tetragonal Na5Mn24O48 in P4/m was studied in r2SCAN, where its volume per atom equals 10.5 Å³/atom.